First-principles data

* OH-terminated amorphous SiO2 (4.1 OH nm⁻²), MoO2Cl2 adsorbed on a full inhibitor layer of 1,2,4-triazole (bound by triazole + OH* → C2H2N3* + H2O; 3.4 per nm²), less one molecule per cell,, 1.45 nm² cell: transition-state theory on ωB97M-V//r²SCAN+rVV10 (remark: not checked against measurements; one patch of a glass that a learned potential made; the slab has a lower form; with estimated vibrations) Arrhenius activation energy of molecular desorption (400 °C) 1.14 eV, log10 of the rate constant of molecular desorption in s⁻¹ (250 °C) 6.5, log10 of the rate constant of molecular desorption in s⁻¹ (400 °C) 9.0, log10 of the rate constant of molecular desorption in s⁻¹ (550 °C) 10.5
* Ta3Sb (Pm-3n), r2SCAN structure: LAK + Boltzmann transport with a constant mean free path (remark: not checked against measurements) transverse orbital magnetoresistance Δρ/ρ (averaged over three axes, with field times mean free path at 100 T nm) 4.7 %, transverse orbital magnetoresistance Δρ/ρ (averaged over three axes, with field times mean free path at 1000 T nm) 110 %, longitudinal orbital magnetoresistance Δρ/ρ (averaged over three axes, with field times mean free path at 100 T nm) 1.4 %, longitudinal orbital magnetoresistance Δρ/ρ (averaged over three axes, with field times mean free path at 1000 T nm) 16 %
* CH3C(CH)CH2* → CH3C(CH)CH* + H* on Mo(110): r²SCAN+rVV10//rev-vdW-DF2 (remark: not checked against measurements) reaction energy (each species adsorbed separately) -0.51 eV
* isolated W⁰–Hg⁰ atom pair, lowest electronic state found, relative to the separate atoms: scalar-relativistic PBE0 (remark: not checked against measurements) interaction energy (0.45 Å apart) 7783.8 eV, interaction energy (0.5 Å apart) 5441.5 eV, interaction energy (0.6 Å apart) 2782.2 eV, interaction energy (0.7 Å apart) 1539.6 eV, interaction energy (0.8 Å apart) 890.5 eV, interaction energy (0.9 Å apart) 532.5 eV
* SiH4 adsorbed on a β-Si3N4(10-10) surface terminated with 4.5 NH2 nm⁻² and 4.5 NH nm⁻², coverage 0.76 per nm², intact: RPA+rSE@PBEsol//r²SCAN+rVV10 (remark: not checked against measurements) adsorption energy (negative if bound) -0.28 eV
* clean W(110) surface, reaction MoF6 → MoF5* + F* at a full inhibitor layer of trimethoxy(propyl)silane (bound by Si(nPr)(OMe)3 → SiC5H13O2* + CH2O* + ½ H2; 2.0 per nm²), less one molecule per cell,, 1.48 nm² cell: rev-vdW-DF2//r²SCAN+rVV10 (remark: not checked against measurements; from a constrained structure, not a true saddle; other bonds change too; the reference layer relaxed to a lower form) transition-state energy (relative to the separated reactants) -3.33 eV, activation barrier (from the adsorbed state) -0.07 eV, shift of the transition-state energy by the inhibitor (inhibited less uninhibited surface, each at its best site) -0.72 eV
* gas-phase ion-pair formation e⁻ + AcOMe → CH3CO⁺ + OCH3⁻ + e⁻, parent molecule: methyl acetate: ωB97M-V//ωB97X-D3(BJ) (remark: not checked against measurements) thermochemical threshold energy at 0 K 9.66 eV
* the reaction SiFI3* → SiI3* + F* on Si-terminated PtSi(011) (axes b < a < c): r²SCAN+rVV10//rev-vdW-DF2 (remark: the same calculation in rev-vdW-DF2 missed its lab check; the path may rise further; only an estimate, as no saddle converged; further bonds break past the saddle) energy of the transition state relative to the gas-phase reactant -0.55 eV
* Hf(MeCp)(NH2) adsorbed on Hf/N-terminated HfN(100): rev-vdW-DF2 (remark: this method missed its lab check; the program warned about an electronic state) formation energy (against Hf(s), CH4(g), NH3(g) and H2(g)) 3.32 eV
* clean Ru(0001) surface, reaction C6H17N2Si* + NH3 → SiMe2(NMe2)2 + NH2* at a full inhibitor layer of bis(dimethylamino)dimethylsilane (bound by SiMe2(NMe2)2 → SiC6H17N2* + ½ H2; 1.9 per nm²), 1.57 nm² cell: optB88-vdW//r²SCAN+rVV10 (remark: r2SCAN+rVV10 missed its lab check on layers' densities and losses; the reference surface relaxed to a lower form) activation barrier (from the adsorbed state) 1.17 eV, transition-state energy (relative to the separated reactants) 0.70 eV, reaction energy (from the separated reactants to the adsorbed products) -0.38 eV, reaction energy (from the separated reactants to the separated products) 0.67 eV, desorption energy of the gaseous product 1.05 eV
* pseudomorphic GaP layer on the Si(001) substrate, mean line of the regular P atoms inside the GaP in a stack: PBEsol ΔSCF on HSE06 geometries (remark: one small model of the interface) core-level P 2p3/2 binding energy (from the valence band maximum of Si, calibrated to one measured line) 129.06 eV
* gaseous SnCl2(NEtMe)⁺, singlet, cation of: dichloro(ethylmethylamido)tin: ωB97X-D3(BJ) (remark: the ion is at best metastable) zero-point energy 3.109 eV
* aminated m-HfO2(001) with 3.8 bridging NH2 and 3.8 bridging OH per nm², etch step *Hf + *OH + HCl(g) → *Hf-Cl + H2O(g) (HCl turning OH into H2O), 1.06 nm² cell: ωB97M-V//r²SCAN+rVV10 (remark: not checked against measurements; the surface is metastable, as it has a lower form) activation barrier (from the adsorbed state) 0.21 eV, transition-state energy (relative to the separated reactants) -0.04 eV
* an interstitial O2 molecule in amorphous InGaZnO4 of low density (5.24 g/cm³), at a site beside a void where it rests at charge 0 as a triplet O2 molecule, with O bonded to no metal, and O bonded to no metal: DD-PBE0 (remark: a learned potential made the glass; not checked against measurements, and a related check on crystals missed; one site in one model; includes a lasting rearrangement of the glass) effective correlation energy U -0.58 eV
* amorphous In-Ga-Zn oxide (In:Ga:Zn = 3:2:1), Ga atom (bonded to 4 O at 1.83 to 1.87 Å), defect-free, quenched sample 1: LAK on r²SCAN geometries (remark: such values missed their lab check; a learned potential made the glass) quadrupole coupling C_Q of ⁷¹Ga -14.9 MHz
* unsupported (110) nanosheet comprising 8 cationic layers of m-ZrO2 (P21/c), with 1 × (O replaced by 2 F) on each face per 39 Å² cell: r²SCAN+rVV10 (remark: not checked against measurements) mean bond length in cation layer 1 (counted from the surface, mean of both faces) 2.085 Å, mean bond length in cation layer 2 (counted from the surface, mean of both faces) 2.143 Å, mean bond length in cation layer 3 (counted from the surface, mean of both faces) 2.136 Å, mean bond length in cation layer 4 (counted from the surface, mean of both faces) 2.143 Å
* gas-phase oxygen transfer Rh(acac)(CO) + N2O → RhO(acac)(CO) + N2, acac: acetylacetonate: transition-state theory with Eckart tunneling on ωB97M-V//ωB97X-D3(BJ) (remark: this method missed its lab check on rates; spin-contaminated; needs a change of spin, so may be far slower) log10 of the reaction probability per collision (100 °C, singlet path, high-pressure limit) -11.9, log10 of the reaction probability per collision (200 °C, singlet path, high-pressure limit) -10.3, log10 of the reaction probability per collision (300 °C, singlet path, high-pressure limit) -9.3, log10 of the reaction probability per collision (400 °C, singlet path, high-pressure limit) -8.5
* corundum (aluminum(III) oxide), (C_Al + N_O) complex, charge +1, spin 1/2, about C1 symmetry, nucleus: O with 3 Al at 1.80 to 1.93 Å, 2.49 Å from the atom with the most spin: HSE06 (remark: this charge is never the stable one) principal ¹⁷O hyperfine value (smallest in size) -2.80 MHz, principal ¹⁷O hyperfine value (middle in size) -3.01 MHz, principal ¹⁷O hyperfine value (largest in size) -115 MHz, core-polarization part of the isotropic ¹⁷O hyperfine coupling 30.9 MHz
* orthorhombic LuSn2 (Cmcm, No. 63), r2SCAN structure, axes c < a < b: r²SCAN + spin-orbit coupling ballistic conductance per area (across the (001) plane) 0.574 ×10¹⁵ S/m², ballistic conductance per area (across the (100) plane) 0.486 ×10¹⁵ S/m², ballistic conductance per area (across the (010) plane) 0.411 ×10¹⁵ S/m², ballistic conductance per area (across the (110) plane) 0.481 ×10¹⁵ S/m², ballistic conductance per area (across the (101) plane) 0.517 ×10¹⁵ S/m², ballistic conductance per area (across the (011) plane) 0.574 ×10¹⁵ S/m²
* reaction Ir(EtCp)(CO)2* + H* → Ir(CO)2* + EtCpH* on Ir(111), EtCpH: 1-ethylcyclopentadiene: harmonic transition-state theory on RPBE//rev-vdW-DF2 (remark: the saddle is only one stage's, and another may be higher; DFT didn't follow the whole path) log10 of the forward rate constant in s⁻¹ (200 °C, per site at unit coverages) -5.0, log10 of the forward rate constant in s⁻¹ (300 °C, per site at unit coverages) -2.0, log10 of the forward rate constant in s⁻¹ (400 °C, per site at unit coverages) 0.1, log10 of the backward rate constant in s⁻¹ (300 °C, per site at unit coverages) -2.8
* zinc-blende InP (F-43m), Ru on In's site, charge +1: HSE06 (remark: from a small supercell, whose images affect the defect strongly) on-site force constant of Ru (in any direction) 17.2 eV/Å²
* amorphous HfO2 on an amorphous In2O3 substrate, O vacancy with added NH (charge +4; 1.3 Å into the amorphous In2O3 from the interface; nearest its centre are O at 0.9 Å, H at 1.4 Å and N at 1.4 Å) in a stack: PBEsol on HSE06 geometries (remark: atoms' shifts narrowly missed their lab check; one small model of the interface; includes a wider rearrangement of the stack; atoms move off their sites; the passivant doesn't stay bonded at the defect) initial-state In 3d binding-energy shift caused by the defect (mean over 2 atoms 3.3 Å from the defect's centre) 1.02 eV, initial-state O 1s binding-energy shift caused by the defect (one atom 3.3 Å from the defect's centre) 0.64 eV, initial-state Hf 4f binding-energy shift caused by the defect (one atom 3.3 Å from the defect's centre) 0.53 eV, initial-state O 1s binding-energy shift caused by the defect (one atom 3.4 Å from the defect's centre, the lower in value of 2 sorts there) 0.56 eV, initial-state O 1s binding-energy shift caused by the defect (one atom 3.4 Å from the defect's centre, the higher in value of 2 sorts there) 1.02 eV, initial-state In 3d binding-energy shift caused by the defect (one atom 3.5 Å from the defect's centre) 0.83 eV
* tetragonal CaZn2Ge2 (I4/mmm, No. 139), r2SCAN structure: PBEsol mean Fermi velocity 7.51 ×10⁵ m/s
* wurtzite GaN (P63mc), Si on Ga's site next to a vacancy of Ga, charge 0, spin 1, about C1 symmetry, nucleus: N with 3 Ga at 1.91 to 1.93 Å, 3.6 Å from the atom with the most spin: PBEsol on HSE06 geometries (remark: the ground state is unsure) isotropic ¹⁴N hyperfine coupling a 12.2 MHz, axial ¹⁴N hyperfine coupling b (A∥ = a + 2b) 14.9 MHz, quadrupole coupling eQVzz/h of ¹⁴N 2.51 MHz, net spin on the atom (in its Voronoi cell) 0.659 electrons
* gas-phase dissociation SiF3(OiPr) → SiF3 + OiPr: PBE0-D3(BJ)//ωB97X-D3(BJ) (remark: not checked against measurements) bond dissociation energy at 0 K 5.19 eV
* boron-doped Al0.67Sc0.33N, hexagonal BN-like polymorph with planarity enforced, 16.7% cation-site doping, clamped to the wurtzite phase's (0001) plane at +1% biaxial strain, one quasi-random Al24Sc16B8N48 cell: r²SCAN+rVV10 effective coordination number of N 2.5, mean bond length of N 1.736 Å
* gas-phase dissociative electron attachment e⁻ + SiI(OMe)2 → SiI(OMe)⁻ + OCH3: ωB97M-V//ωB97X-D3(BJ) (remark: not checked against measurements) thermochemical threshold energy at 0 K 2.02 eV
* amorphous oxide with a metal composition of In:Ga:Zn = 1:3:2, O atom (bonded to 2 Ga and 2 Zn; to 2 Ga and 1 Zn without the defect; 2.86 Å from the defect) at an O vacancy (charge 0; the missing O was bonded to 1 In, 1 Ga and 2 Zn; nearest metals Ga at 1.4 Å, Zn at 1.4 Å, In at 2.5 Å, Zn at 2.7 Å and Zn at 3.4 Å): r2SCAN (remark: such values missed their lab check; a learned potential made the glass) quadrupole coupling C_Q of ¹⁷O 4.26 MHz, field-gradient asymmetry η 0.36
* adlayer of TaCp on Si-terminated TaSi2(10-12), 2.04 nm² cell: rev-vdW-DF2 work function (0.5 per nm²) 4.45 eV, mean Bader charge per adsorbate (0.5 per nm²) 0.74 e, work function (1.0 per nm²) 4.08 eV, mean Bader charge per adsorbate (1.0 per nm²) 0.71 e, work function (1.5 per nm²) 3.97 eV, mean Bader charge per adsorbate (1.5 per nm²) 0.64 e
* reaction Ti(CH3CH(CH2)CH3)CpCl2* + H* → TiCpCl2* + CH3CH(CH3)CH3* on Al-terminated γ-TiAl(110): rev-vdW-DF2 (remark: the barrier may be far too high, as the path may not begin at the reactant's lowest pose) Ti-C distance in the transition state (breaking bond) 2.39 Å, C-H distance in the transition state (forming bond) 1.67 Å, magnitude of the transition state's imaginary frequency (rigid slab) 695 cm-1, net Bader charge on the adsorbate in the transition state -1.29 e, zero-point correction to the forward barrier 0.05 eV
* isolated Se⁰–Sn⁰ atom pair, lowest electronic state found, relative to the separate atoms: scalar-relativistic MP2 (remark: not checked against measurements) interaction energy (1.2 Å apart) 77.30 eV, interaction energy (1.3 Å apart) 49.65 eV, interaction energy (1.4 Å apart) 31.39 eV, interaction energy (1.5 Å apart) 19.03 eV, interaction energy (1.6 Å apart) 10.58 eV, interaction energy (1.8 Å apart) 0.971 eV
* clean Cu2O(111) surface, ordered monolayer of the phosphonic acid C6H2F5O3P (R-PO(OH)2 → RPO3H* + H*, R = pentafluorophenyl, H* on a surface anion), 2.15 molecules per nm², 2 per cell: rev-vdW-DF2 (remark: not checked against measurements; a non-stoichiometric surface may be more stable; a proton has passed between the heads, so the equation gives their average form; includes a rearrangement of the surface) reaction energy per molecule (from the uncoated surface and the gas, negative if favourable) -2.60 eV, reaction energy per area (from the uncoated surface and the gas, negative if favourable) -5.6 eV/nm²